Computed values

We ran r²SCAN+rVV10 on a surface Ni atom (bonded to H and 5 Si, and to Ge of the adsorbate; 0.2 Å above the adsorbate-free surface's top heavy atom) beside intact adsorbed GeH4 on pristine NiSi(010) in the Pnma setting with b as the smallest lattice parameter (surface coverage 0.89 nm⁻²) (remark: the thin slab distorts; the surface is metastable, as it has a lower form; partly dissociated, with a bond stretched by over 18%; at best metastable, as a reacted form is lower) and found that its Ni-H bond distance is 1.55 Å, its shortest Ni–Si bond length is 2.35 Å, its maximum Ni–Si bond length is 2.66 Å and its bond length between surface Ni and adsorbate Ge is 2.41 Å.